We ran r2SCAN+rVV10 on rescaled r2SCAN geometries on P migration by the interstitial mechanism in ZrSi2 [Cmcm] (at rest P takes a site of Si and pushes that atom out) (remark: not checked against measurements; a lower path may have been missed) and found that its energy barrier to diffusion parallel to the (010) plane uncorrected for zero-point vibrations is 1.16 eV and its energy barrier to diffusion parallel to the (010) plane with zero-point vibrational energy from r2SCAN is 1.14 eV.
We ran r2SCAN+rVV10 in VASP on the In_4 cluster on a 1T-PtSe2 monolayer (lowest-energy structure found, unreacted with the surface) (remark: this method missed its lab check) and found that its E_b/n relative to isolated gas-phase atoms (positive = bound) is 1.98 eV.